| crystal | symmetry | case | functional | remark | ¹¹⁵In nuclear quadrupole coupling constant [MHz] | spin density integrated over the atom's Voronoi cell [electrons] |
|---|---|---|---|---|---|---|
| bixbyite In2O3 | Ia-3 | H interstitial neighboring a C dopant on an O site, charge 0, spin 1/2, about C1 symmetry, nucleus: In with 5 O at 2.14 to 2.22 Å and 1 C at 2.40 Å, 2.4 Å from the atom with the most spin | r2SCAN on HSE06 geometries | this charge is never the stable one | -93.8 | 0.006 |